NiSeO4·H2O (C2/c): calculated and measured properties

### Density
| source | value | notes |
|---|---|---|
| experiment | 3.932 g/cm³ | 298 K, X-ray density, X-ray powder diffraction |
| r2SCAN+U | 3.91 g/cm³ | calculated |
| PBE | 3.767 g/cm³ | calculated |
| r2SCAN+U+rVV10 | 4 g/cm³ | calculated |